Calculated properties

PtAu5 (Cmmm) | DFT-r2SCAN | mean ε2 over 800–2500 nm (interband only, no Drude term) 22
CaRuRhGe2 (I-4m2) | DFT-r2SCAN | mean ε2 over 800–2500 nm (interband only, no Drude term) 17